DFT results

Compound & System & Theory & Remark & Imaginary frequency magnitude [1/cm] & Hirshfeld charge of the first reactant fragment [e] & Magnitude of the net spin population on the first reactant's atoms \\
\hline
gas-phase oxidative-addition TS for CuCl + N$_{2}$H$_{4}$ → Cu(NH$_{2}$)$_{2}$Cl & on the singlet potential energy surface & ωB97X-D3(BJ) & spin-contaminated & 489 & -0.01 & 0.35 \\